[DFT-r2SCAN] zinc-blende ZnTe, Sn substitutional on Zn (SnZn), total magnetization (μB): 0 for q = +2, 1 for q = +1: mass-weighted displacement ΔQ between charge states +2 and +1 = 3.16 amu^½ Å, maximum ionic displacement between the +2 and +1 charge states = 0.12 Å
[DFT-HSE06] monoclinic ZrO2 in P21/c, Mn on Zr's site, net spin 3 μB at charge 0 and 4 μB at charge -1: mass-weighted displacement ΔQ between charge states 0 and -1 = 2.38 amu^½ Å, maximum ionic displacement between the 0 and -1 charge states = 0.26 Å
[HISS] wurtzite ZnO in No. 186, vacancy-Cu pair (VZn–CuZn), N↑ − N↓ equivalent to 2 μB at q = -1 and 1 μB at q = -2, higher-lying local minimum at q = -1: mass-weighted displacement ΔQ between charge states -1 and -2 = 3.12 amu^½ Å, maximum ionic displacement between the -1 and -2 charge states = 0.28 Å
[DFT-r2SCAN] rutile GeO2 in P42/mnm, vanadium (V, which isn't a vacancy) on Ge's site, net spin 0 μB at charge +1 and 1 μB at charge 0: mass-weighted displacement ΔQ between charge states +1 and 0 = 1.01 amu^½ Å, maximum ionic displacement between the +1 and 0 charge states = 0.06 Å